Calculated properties

InGaSb2 (P3m1), +1.5% shear strain between [11-20] and [1-100] by LDA (remark: without LO-TO splitting) → maximum zone-center phonon frequency (no LO-TO splitting) 215 1/cm
Pb$_{5}$CdTe$_{6}$ (#12) by PBE (remark: without LO-TO splitting) → maximum zone-center phonon frequency (no LO-TO splitting) 112 1/cm
Li$_{2}$TaNbSe$_{6}$ (#148) by SevenNet-l3i5 (machine-learned potential) (remark: without LO-TO splitting) → maximum zone-center phonon frequency (no LO-TO splitting) 295 1/cm
LaYO3 (P3m1) by PBE (remark: without LO-TO splitting) → maximum zone-center phonon frequency (no LO-TO splitting) 487 1/cm
TaVS$_{5}$ (#107) by PET-OMAD-S (machine-learned potential) (remark: without LO-TO splitting) → maximum zone-center phonon frequency (no LO-TO splitting) 512 1/cm
MoFeCuMg (#99) by PET-OMat-S (machine-learned potential) (remark: without LO-TO splitting) → maximum zone-center phonon frequency (no LO-TO splitting) 280 1/cm
TiVSiGe (#6) by PBEsol (remark: without LO-TO splitting) → maximum zone-center phonon frequency (no LO-TO splitting) 382 1/cm
W$_{2}$MoSi$_{6}$ (#21) by PET-OMAD-S (machine-learned potential) (remark: without LO-TO splitting) → maximum zone-center phonon frequency (no LO-TO splitting) 410 1/cm